We ran r2SCAN on HSE06 geometries on Sb on Zn's site in wurtzite ZnO (P63mc) (charge +2, spin 1/2, about C3v symmetry, nucleus: Sb with 4 O at 1.99 Å, part of the defect and with the most spin) (remark: this charge is never the stable one) and found that its e²qQ/h for ¹²¹Sb is -27.8 MHz and its spin density integrated over the atom's Voronoi cell is 0.216 electrons.